DFT results

Task: estimate the ωB97X-D3(BJ) result for gaseous CaH (name: calcium monohydride).
Answer: Ca-H distance 1.999 Å